Calculated properties

Q: What does r2SCAN give for intermetallic CaLaPdCu (space group F-43m)?
A: The formation energy from the elements is -0.42 eV/atom.

Task: estimate the r2SCAN result for ScGeNO2 (space group Imma).
Answer: formation energy from the elements -1.89 eV/atom

Task: estimate the r²SCAN+SOC result for the lanthanum gallium silicide La2GaSi2 (space group P4/mbm).
Answer: formation energy from the elements -0.69 eV/atom

Q: What does WC give for TiNbAl4 (space group F-43m)?
A: The formation energy from the elements is -0.30 eV/atom.

Q: What does PBEsol give for ordered Cs0.5RbNa1.5As (space group R-3m)?
A: The formation energy from the elements is -0.31 eV/atom.

Task: estimate the PBEsol result for KSnSe3 (space group P-1).
Answer: formation energy from the elements -0.62 eV/atom

Q: What does r2SCAN give for ordered LiIn0.5Al0.5Se2 (space group I-42m)?
A: The formation energy from the elements is -1.15 eV/atom.

Q: What does mBEEF give for intermetallic MgYAuAg (space group F-43m)?
A: The formation energy from the elements is -0.68 eV/atom.

Task: estimate the PET-OMat-S+D3(BJ) (machine-learned potential) result for the rubidium copper telluride RbCuTe (space group P6_3/mmc).
Answer: formation energy from the elements -0.51 eV/atom

Task: estimate the PBEsol result for In4PAs2Sb (space group P-4m2).
Answer: formation energy from the elements -0.14 eV/atom

Q: What does r2SCAN give for ZrPtZnIn (space group F-43m)?
A: The formation energy from the elements is -0.63 eV/atom.

Q: What does r²SCAN+rVV10 give for Mn3Si (trimanganese silicide) (space group Pm-3m)?
A: The formation energy from the elements is -0.22 eV/atom.
In the lab, Mn3Si (cubic, Fm-3m) shows a formation enthalpy of -110.5 kJ/mol (298 K).

Task: estimate the PBEsol result for ordered Rb0.8Cs0.2H (space group R-3m).
Answer: formation energy from the elements -0.19 eV/atom

Q: What does r²SCAN+SOC give for the zirconium tantalum carbide Zr3TaC4 (space group Cmmm)?
A: The formation energy from the elements is -1.02 eV/atom.

Task: estimate the LDA result for SnZrGe2O7 (space group C2) (remark: doubtful: it includes the strain energy of another functional's geometry).
Answer: formation energy from the elements -2.34 eV/atom

Q: What does AM05 give for the calcium palladium silver silicide CaPdAgSi2 (space group I-4m2) (remark: doubtful: it includes the strain energy of another functional's geometry)?
A: The formation energy from the elements is -0.56 eV/atom.

Task: estimate the rMS-RPBEl result for intermetallic SrMgGa4 (space group P-6m2).
Answer: formation energy from the elements -0.34 eV/atom

Task: estimate the LDA result for Sn3S4Se2 (space group P3m1) (remark: doubtful: it includes the strain energy of another functional's geometry).
Answer: formation energy from the elements -0.44 eV/atom

Q: What does r2SCAN give for ordered Sc0.25In0.5Ga0.25N (space group Pmm2)?
A: The formation energy from the elements is -0.49 eV/atom.

Q: What does LDA give for intermetallic CaLa2Zn (space group P4mm) (remark: doubtful: it includes the strain energy of another functional's geometry)?
A: The formation energy from the elements is -0.07 eV/atom.

Task: estimate the PET-OMAD-S (machine-learned potential) result for intermetallic Nb3V3AlSn (space group R3).
Answer: formation energy from the elements -0.12 eV/atom

Q: What does r2SCAN give for Pb2CdSSe2 (space group P-3m1)?
A: The formation energy from the elements is -0.67 eV/atom.

Q: What does MACE-MPA-0 (machine-learned potential) give for intermetallic Y3Pt2Zn (space group P4/mmm)?
A: The formation energy from the elements is -0.93 eV/atom.

Task: estimate the HSE06 result for the vanadium thallium fluoride VTlF3 (space group Pm-3m).
Answer: formation energy from the elements -2.68 eV/atom